PET-OMat-S (machine-learned potential) gives AlInB8P6Sb4 (Pm) (+1% uniaxial strain along [010]) a strain energy of 0.808 meV atom⁻¹ and an applied uniaxial stress (σ > 0 for tension) of 1.630 GPa.

HISS gives Al2Cr3NbC2 (P3m1) (under biaxial strain of -3% in the (0001) plane) a mean atomic volume of 11.0 Å^3/atom.

GGA-PBEsol predicts that CaLaGeSn (Amm2) has a S-wave velocity of the polycrystalline material of 2.433 km/s and a Debye characteristic temperature from elastic data of 266.1 K.

PET-OMat-S (machine-learned potential) gives Al3InN2P2 (P3m1) a B0 of 95 GPa.

r²SCAN predicts that Cu3Na3Sb2Se2S6 (P1) has a formation energy from the elements of -0.59 eV/atom.

When BiI (C2/m) is measured, the formation enthalpy is -0.289 eV/atom (298 K). r2SCAN+D3(BJ) predicts that BiI (F-43m) has a formation energy from the elements of 0.53 eV/atom.

DFT-LDA predicts that C17H22B10 (P-1) (at 1 gigapascals) (remark: doubtful) has a conduction-band effective mass of 4.18 mₑ.

r²SCAN gives Zn2Cd2S3Se (R3m) a formation energy from the elements of -0.83 eV/atom.

HSE gives Ga5InAg (P4/mmm) (under biaxial strain of -1.2% in the (110) plane) a mean atomic volume of 20.4 Å^3/atom.

PET-OMat-S (machine-learned potential) gives Rh3MnSc2 (P-3m1) a formation energy from the elements of -0.75 eV/atom.

GGA-PBEsol gives PtFeBaP2 (F222) (-3% [110] uniaxial strain) a mean atomic volume of 18.5 Å^3/atom.

SevenNet-0 (machine-learned potential) gives Mg4Se3S (P-43m) a formation energy from the elements of -1.29 eV/atom.

SevenNet-l3i5 (machine-learned potential) predicts that Al5Ni3PtIr (P4mm) (under biaxial strain of -1.2% in the (001) plane) has a mean atomic volume of 12.9 Å^3/atom.

r2SCAN+rVV10 predicts that YClAt2 (R3m) (same cell size and shape as LaClAt2) has a reciprocal of the direction-averaged inverse hole effective mass of 0.544 mₑ.

rVV10 gives VSTe (P2/m) a magnetization M of 0.22 μB per atom.

GGA-PBEsol predicts that Ag2SrGeO4 (I222) has a 589 nm reflectivity of 17.41 %, a refractive index at a wavelength of 589 nm of 2.396, an optical constant k at λ = 589 nm of 0.268, a refractive index at a wavelength of 193 nm of 1.896 and an optical constant k at λ = 193 nm of 0.851.

PET-OMat-S (machine-learned potential) predicts that Co4Sc3Si4 (Immm) has a lowest Γ-point phonon frequency excluding acoustic modes (imaginary reported as negative) of 128.9 cm^-1.

optB86b-vdW predicts that CdSnS (P21/m) has a DOS near EF (about ±0.2 eV) of 0.269 states/eV per atom.

In experiments on unstrained InN (wurtzite, P63mc), the band gap is 0.7 eV (298 K, approximate). B3LYP gives InN (+3.38% [1-100]/[11-20] shear strain) a calculated direct band gap of 0.880 eV, a strain energy of 3.905 meV atom⁻¹ and a shearing stress of 2.244 GPa.

GGA-PBEsol predicts that CdZnCu2Pt4Sc8 (P2/m) (under biaxial strain of -0.8% in the (001) plane) has a DOS near EF (about ±0.4 eV) of 0.659 states/eV per atom, a strain energy of 1.301 meV atom⁻¹ and an average in-plane stress (σxx + σyy)/2 (tensile > 0) of -1.550 GPa.

r²SCAN gives MnFeZrGe2 (I-4m2) (at 3 GPa) a magnetization M of 0.99 μB per atom.

r²SCAN predicts that Ti3ZrN2 (Imma) has a mean atomic volume of 13.3 Å^3/atom.

GGA-PBEsol gives layered perovskite Sr2MoO4 (I4/mmm) (+2% uniaxial strain along [001], other dimensions held) a DOS near EF (about ±0.2 eV) of 0.332 states/eV per atom, a strain energy of 3.646 meV atom⁻¹ and an applied uniaxial stress (σ > 0 for tension) of 4.470 GPa.

r²SCAN predicts that BiFe5Se4 (Immm) (remark: not the ground state) has a mass per unit volume of 7.041 g cm⁻³, an average nearest-neighbor distance ⟨dNN⟩ of 2.562 angstrom, a lattice parameter a of 3.707 angstrom, a b lattice parameter of 5.369 angstrom, a c-axis lattice parameter of 19.06 angstrom and a ⟨dNN⟩ (Fe site, 6-fold coordination) of 2.676 angstrom.

HSE06+D3(BJ) gives AsI2 (P-1) a calculated direct band gap of 2.274 eV.

HSE predicts that B7N3P3As (Imm2) (uniaxial ε_[001] = +2.4%, ε⊥ = 0) has a calculated direct band gap of 1.266 eV.

MS-B86bl gives Pb2SiS4 (P2_1/m) a formation energy from the elements of -0.54 eV/atom.

HSE gives PtNa2S2 (Immm) (uniaxial ε_[010] = +1.6%, ε⊥ = 0) (remark: doubtful) a conduction-band effective mass of 0.41 mₑ.

GGA-PBEsol predicts that GaB5P6 (P3m1) (under biaxial strain of -3% in the (10-10) plane) has a calculated bandgap energy of 0.00 eV.

DFT-LDA gives Ru2SrGeAs (Cm) (remark: doubtful: it includes the strain energy of another functional's geometry) an energy per atom referenced to the I4mm atomic arrangement of 5.311 meV atom⁻¹.

Measurements on unstrained InSb (zincblende, F-43m) find a band gap of 0.17 eV (300 K). HSE12s gives wurtzite InSb (P63mc) (+1.2% uniaxial strain along [0001]) a calculated direct band gap of 0.313 eV, a strain energy of 1.263 meV atom⁻¹ and an applied uniaxial stress (σ > 0 for tension) of 1.054 GPa.

In the lab, unstrained GaInP2 (phase not stated) shows a band gap of 1.8 eV. DFT-LDA gives GaInP2 (P3m1) (under biaxial strain of +1.5% in the (0001) plane) a calculated bandgap energy of 0.35 eV.